Simulation summary

SevenNet-l3i5 (machine-learned potential) gives tetragonal YRu2Si2(100) in I4/mmm, No. 139 (4.1 Å thick) a surface energy of 2.2 J/m². DFT-LDA predicts that orthorhombic ordered PtGe0.5Si0.5(100) in Pmn2_1, No. 31 (3.6 Å thick) has a surface energy of 1.2 J/m².